r²SCAN predicts that AuLiH$_2$ (space group R$\bar{3}$m, rhombohedral) (-3% uniaxial strain parallel to [0001]) has a theoretical smallest direct gap of 0.974 eV.
r²SCAN+rVV10 predicts that SnPb$_2$Cl$_6$ (space group R$\bar{3}$m, rhombohedral) (at the lattice parameters of Pb$_2$SnBr$_6$) (remark: doubtful: a control may not isolate what it is meant to, or may not be quite as described) has a theoretical smallest direct gap of 3.196 eV.
r²SCAN+rVV10 gives In$_2$RbKAs$_2$O (space group Cm, monoclinic) (+0.75% [010]/[100] shear strain) a theoretical smallest direct gap of 1.263 eV.
GW (G0W0 from r²SCAN) predicts that GaInS$_2$Se (space group Cmc2$_1$, orthorhombic) (uniaxially strained by -2.25% along [010], zero transverse strain) has a theoretical smallest direct gap of 2.640 eV.